Q: What does DFT (PBEsol) give for PbCd2SeTe2(010) (Cm) (film thickness 4.5 Å)?
A: The CBM depth below vacuum is 3.45 eV.

Task: estimate the PBEsol+DMFT result for CaRuAsF(100) (P4/nmm) (film thickness 4.0 Å).
Answer: calculated VBM–CBM gap 0.00 eV

Task: estimate the PBEsol+U result for the (10-10) surface plane of beta1-potassium hexafluorouranate(IV) (film thickness 5.7 Å) (remark: doubtful: it includes the strain energy of another functional's geometry).
Answer: surface energy γ 0.32 J m⁻²

Task: estimate the DFT (PBEsol) result for W_Zn in orthorhombic zinc germanium nitride (substitution level 1/8).
Answer: lattice parameter along the a axis 5.497 angstrom, b 6.456 angstrom, lattice parameter c 5.205 angstrom, doped-site bond distance d_avg, averaged over the 4 nearest neighbours 2.044 angstrom and relative change in mean atomic volume 2.030 %

Task: estimate the HSE06 hybrid DFT result for a neutral P-on-In antisite (site 1 of 2) in In2GaP3 (Pmn21) (24-atom cell) (remark: doubtful).
Answer: calculated max. energy gap near EF 0.572 eV

Task: estimate the HSE06 hybrid DFT result for neutral Vac_V (site 1 of 2) in V2CGe (R3m) (supercell size: 28 atoms, reference: pure elements) (remark: doubtful: it includes the strain energy of another functional's geometry).
Answer: E_form 3.00 eV

Q: What does r2SCAN meta-GGA give for ScRhPt2 (C2/m)?
A: The N(E) within ~0.4 eV of EF is 0.765 states/eV per atom, the Hill shear modulus is 110.5 GPa, the VRH Young's modulus is 283.3 GPa, the νH is 0.281, the polycrystalline longitudinal elastic wave velocity vl is 5.003 km s⁻¹ and the transverse acoustic velocity vT in polycrystalline form is 2.760 km s⁻¹.

Task: estimate the rev-vdW-DF2 result for neutral V_Se (site 2 of 5) in Hf4S3Se5 (Pm) (periodic cell with 24 atoms) (remark: doubtful: the moment doesn't fit the electron count, so bands are partly filled on this k-mesh).
Answer: calculated electronic gap between occupied and empty levels 0.000 eV

Task: estimate the SevenNet-0 (machine-learned potential) result for Ca2Mg2SiGe (Imma).
Answer: volume per atom 23.6 Å^3/atom

Task: estimate the rev-vdW-DF2 result for Cu3SnO4 (I4mm) (remark: doubtful: the cell and its end members may not have kept one structure).
Answer: energy of mixing ΔE_mix (reference states: SnO and CuO, both in space group P4/nmm) 43.80 meV/atom

Task: estimate the HSE06 hybrid DFT result for layered perovskite Sr2RuO4 (I4/mmm).
Answer: N(E) within ~0.4 eV of EF 0.366 states/eV per atom

Task: estimate the DFT (PBEsol) result for CdZn3Se3Te(11-20) (P3m1) (film thickness 8.2 Å).
Answer: surface energy γ 0.21 J m⁻²

Q: What does DFT (PBEsol) give for Pt4Pd4Bi (I4/mmm) (remark: without LO-TO splitting)?
A: The top zone-centre optical mode is 186 cm⁻¹.

Task: estimate the HSE06 hybrid DFT result for NbCo3Al2 (P4/mmm).
Answer: calculated VBM–CBM gap 0.00 eV

Q: What does DFT-LDA give for neutral K_i in K2NaMnCl6 (I4/m) (supercell size: 30 atoms, reference: pure elements) (remark: doubtful: it includes the strain energy of another functional's geometry)?
A: The E_form is -2.23 eV.

Q: What does r2SCAN meta-GGA give for In_Sc in ScAgSe2 (P-3m1) (substitution level 1/9)?
A: The lattice parameter along the a axis is 3.909 angstrom, the lattice parameter c is 6.642 angstrom, the doped-site bond distance d_avg, averaged over the 6 nearest neighbours is 2.771 angstrom and the relative change in mean atomic volume is 0.756 %.

Task: estimate the DFT (PBEsol) result for CaTa2NbO8 (Cm).
Answer: volume per atom 14.2 Å^3/atom

Task: estimate the BEEF-vdW result for Fe_Mn in MnCo2Al4 (R-3m) (substitution level 1/6) (remark: doubtful: it includes the strain energy of another functional's geometry).
Answer: ΔE_sub 0.32 eV

Q: What does PET-MAD-S 1.6 (machine-learned potential) give for CaZnP (C2/m)?
A: The volume per atom is 21.1 Å^3/atom.

Q: What does r2SCAN meta-GGA give for Sr2PdZn(11-20) (R3m) (film thickness 4.4 Å)?
A: The N(E) within ~0.2 eV of EF is 0.385 states/eV per atom.

Task: estimate the DFT-LDA result for a sheet of In2AlGaS3Se (remark: doubtful).
Answer: ionization energy 6.41 eV

Q: What does DFT (PBEsol) give for YScIn2N4 (P21/m) (remark: without LO-TO splitting)?
A: The top zone-centre optical mode is 594 cm⁻¹.

Q: What does PET-OMAD-S (machine-learned potential) give for Mg3CdZnS3Se2 (Cm)?
A: The incompressibility is 56 GPa.

Task: estimate the DFT (PBEsol) result for K substituting for Rb in Rb2NiCl5 (I4mm) (1 in 8).
Answer: net spin magnetisation per cell 4 Bohr magnetons and highest spin moment of any atom 0.649 Bohr magnetons